We ran an optimally tuned hybrid (PBE-based, with a spin-orbit correction) on CuGaI4 (I-4, #82) and found that its calculated excess of the least direct gap over the band gap, by the optimally tuned hybrid is 0.10 eV.
When Sc2S3-type lutetium sesquiselenide is calculated with DFT-HSE06, the calculated least direct gap is 1.99 eV.
We ran DFT-PBE on the HO-Si(CH2)(O)-O-Si-PH2 dimer model with +0.5% imposed strain and found that its strain and crowding energy is 1.41 eV per dimer and its ionisation energy is 4.77 eV.
We ran r²SCAN+rVV10 on ordered Mg0.5Zn0.5O (I41/amd, #141) and found that its density is 5.35 g/cm³, its energy above competing phases is 34 meV/atom and its cohesive energy is 4.61 eV/atom.
We ran r²SCAN+U on RbBaNiF7 (Cc, #9) and found that its volume is 15 Å³ per atom.
We ran DFT-r2SCAN on ScRuSi (Pnma, #62) and found that its volume is 16 Å³ per atom.
When H|Si3Ge1|H at +1% strain with 12×10¹² holes per cm² is calculated with VASP (PBE, rigid bands), the Stark shift of the gap is -135 meV and the capacitance-equivalent thickness is 1.83 nm.
We ran r²SCAN+D4 on the (001) surface of AlOCl (Pmmn) and found that its ionization potential is 8.2 eV.
When the (10-1) face of vanadium trifluoride oxide (Cc, #9) is calculated with r²SCAN+rVV10 (remark: may be polar), the surface energy is 0.3 J/m².
We ran DFT-r2SCAN on the (110) face of NaLaPd2 (Fm-3m, #225) and found that its surface energy is 0.6 J/m².
When In2SiSe3 (P-1) is calculated with r²SCAN+rVV10, the density is 4.96 g/cm³, the energy above competing phases is 149 meV/atom and the cohesive energy is 3.47 eV/atom.
We ran r²SCAN+rVV10 on AgGaGeS4 (I-4) and found that its energy of formation is -0.5 eV per atom.
When the (10-12) face of LiBaPt (P63/mmc, #194) is calculated with DFT-PBE, the surface energy is 0.5 J/m².
We ran DFT-r2SCAN on RbCoO2 (I-42d) and found that its volume is 16 Å³ per atom.
We ran VASP (PBEsol with hybrid band edges) on MoS2 incorporating 30% WS2 and 10^20.7 niobium atoms per cm³, grown at 1100 °C with anion share 0.75 under a hydrogen pressure of 10^−4 bar and subsequently heat-treated at 675 °C (remark: hydrogen from H2 or its compound with the anion, whichever gives it the lower chemical potential) and found that its log10 of the holes per cm³ is 20.70 and its acceptor level is 0.180 eV.
We ran DFT-PBE on barium monogermanide (Cmcm, #63) and found that its density is 5.20 g/cm³, its energy above competing phases is -34 meV/atom, its cohesive energy is 3.42 eV/atom and its states at Fermi level is 0.31 per eV per atom.